First-principles data

GGA-PBEsol gives orthorhombic TiNi₅ in Cmmm (-2% uniaxial strain along [001]) a frequency of the lowest Γ-point optical mode (negative values denote imaginary frequencies) of 176.4 cm⁻¹.
r²SCAN predicts that tetragonal Cs₂HfBr₅I in I4mm (-2% uniaxial strain along [110]) has a frequency of the lowest Γ-point optical mode (negative values denote imaginary frequencies) of 21.01 cm⁻¹, a one-third of the trace of the high-frequency dielectric tensor of 3.244 and an orientationally averaged refractive index in the long-wavelength limit of 1.801.
HSE predicts that W2NiAl3 in R-3m (on the lattice of Ta2NiAl3) (remark: doubtful) has a frequency of the lowest Γ-point optical mode (negative values denote imaginary frequencies) of 104.9 cm⁻¹.
r²SCAN gives rhombohedral Ca₂Pd₃In in R-3m a frequency of the lowest Γ-point optical mode (negative values denote imaginary frequencies) of 73.94 cm⁻¹.